r²SCAN run on amorphous InGaZnO4 (cooled at 270 K/ps), O atom (bonded to 1 Ga and 3 Zn; 2.93 Å from the defect) at an O vacancy (charge 0; the missing O was bonded to 2 Ga and 1 Zn; nearest metals Zn at 1.6 Å, Ga at 1.8 Å, Ga at 1.8 Å, Zn at 3.2 Å and In at 3.4 Å) (remark: such values missed their lab check; a learned potential made the glass; the sign means little, as η is near 1) finished: quadrupole coupling C_Q of ¹⁷O = 2.33 MHz, field-gradient asymmetry η = 1
HSE06 on r2SCAN geometries run on In-Ga-Zn oxide (amorphous, 4:2:3 metal atomic ratio), O atom (bonded to 3 In; 2.93 Å from the defect) at an O vacancy holding one H (charge +1; as H on metal; the missing O was bonded to 3 In and 1 Zn; nearest metals In at 2.1 Å, In at 2.3 Å, Zn at 2.4 Å, In at 2.7 Å and Zn at 3.1 Å) (remark: such values missed their lab check; a learned potential made the glass) finished: quadrupole coupling C_Q of ¹⁷O = 5.20 MHz
r2SCAN with semicore states run on amorphous In-Zn oxide (In:Zn = 1:1), O atom (bonded to 4 In at 2.06 to 2.28 Å), defect-free, quenched sample 2 (remark: such values missed their lab check; a learned potential made the glass) finished: quadrupole coupling C_Q of ¹⁷O = 1.56 MHz
HSE06 on r2SCAN geometries run on In-Ga-Zn oxide (amorphous, 2:1:1 metal atomic ratio), O atom (bonded to 1 In and 2 Ga; 2.87 Å from the defect) at interstitial H (charge +1; as a hydroxyl; nearest metals In at 2.6 Å, In at 2.8 Å, In at 2.8 Å, In at 3.0 Å and Ga at 3.1 Å) (remark: such values missed their lab check; a learned potential made the glass) finished: quadrupole coupling C_Q of ¹⁷O = 6.63 MHz
r²SCAN run on amorphous In-Ga-Zn oxide (In:Ga:Zn = 1:3:6), O atom (bonded to 4 Zn; 3.33 Å from the defect) at interstitial H (charge +1; as a hydroxyl; nearest metals Zn at 2.4 Å, Zn at 2.5 Å, Zn at 2.5 Å, Zn at 2.6 Å and Ga at 2.8 Å) (remark: such values missed their lab check; a learned potential made the glass) finished: quadrupole coupling C_Q of ¹⁷O = 1.75 MHz, field-gradient asymmetry η = 0.47
r2SCAN with semicore states run on In-Ga-Zn oxide (amorphous, 2:2:1 metal atomic ratio), O atom (bonded to 1 In and 2 Ga at 1.81 to 2.23 Å), defect-free, quenched sample 8 (remark: such values missed their lab check; a learned potential made the glass) finished: quadrupole coupling C_Q of ¹⁷O = -4.97 MHz
HSE06 on r2SCAN geometries run on In-Ga-Zn oxide (amorphous, 3:1:2 metal atomic ratio), O atom (bonded to 2 In and 2 Zn at 1.93 to 2.19 Å), defect-free, quenched sample 2 (remark: such values missed their lab check; a learned potential made the glass) finished: quadrupole coupling C_Q of ¹⁷O = -2.18 MHz